formula, space group, functional, result
SrC₆, P6₃/mmc, r2SCAN, visible transmittance T_vis at a film thickness of 10 nm 80 %; width of the hyperbolic region 0.93 eV; absorptive part ε2 of the interband dielectric function averaged from 800 to 2500 nm 10
C18H4N2O4, P21/c, r2SCAN+rVV10, "electron occupation of the 2p subshell per carbon atom 2.5; carbon 2p band centre (filled states only, valence band top at zero) -5.08 eV; electron occupation of the 1s subshell per hydrogen atom 0.7; hydrogen 1s band centre (filled states only, valence band top at zero) -5.66 eV; electron occupation of the 2p subshell per oxygen atom 4.5; oxygen 2p band centre (filled states only, valence band top at zero) -3.52 eV"
vacancy-ordered double perovskite Cs₂PtCl₆, -, r2SCAN+rVV10 shifted to the HSE06 gap, direct optical absorption onset E_onset at 10 μm⁻¹ 4.13 eV; direct contribution to the absorption coefficient at 589 nm 0.00 per μm; theoretical maximum power conversion efficiency of a 0.5 μm thick solar cell from direct absorption 0.7 %
NaGaBr3, P21/m, r2SCAN+rVV10, average net Bader charge per Na atom 0.87 e; average net Bader charge per Ga atom 0.99 e; average net Bader charge per Br atom -0.62 e